Simulation summary

When the reaction O-[C4H12NSi]* + Hf(NMe2)4 → O-Hf(NMe2)3* + [C4H12NSi]NMe2 (Hf(NMe2)4 = tetrakis(dimethylamido)hafnium) at a full inhibitor layer of bis(dimethylamino)dimethylsilane (bound by SiMe2(NMe2)2 + H* → SiC4H12N* + C2H7N; 2.1 per nm²), less one molecule per cell, on amorphous SiO2 with 4.1 OH per 100 Å² of surface (A = 1.45 nm², P = 10 Pa) is calculated with transition-state theory on HSE06-D3(BJ)//r2SCAN+rVV10 (remark: not checked against measurements; one patch of a glass that a learned potential made; the reference layer relaxed to a lower form; the slab has a lower form; with estimated vibrations), the log₁₀ of the net reaction rate per surface site (s⁻¹) at 150 °C, side reactions ignored is -16.8, the log₁₀ of the net reaction rate per surface site (s⁻¹) at 250 °C, side reactions ignored is -14.6 and the log₁₀ of the net reaction rate per surface site (s⁻¹) at 350 °C, side reactions ignored is -13.1.
We ran r2SCAN+rVV10 on La substituting for Hf paired with an O vacancy at the 180° domain wall on (100) in polar orthorhombic (Pca2₁) HfO2 (for a complex in the +1 charge state at (0.5, 0, 0.5) and (0.25, -0.25, 0.75) of the nonpolar parent cell, one per 51 Å² of wall, 3-fold oxygen site, tetragonal distortion unreversed, polar layers in registry) (remark: not checked against measurements; the defect's form is only metastable; uncorrected for its images' field, which can attract the wall; the defect changes its form as the wall passes) and found that its absolute domain-to-domain energy difference of the defect is 0.555 eV.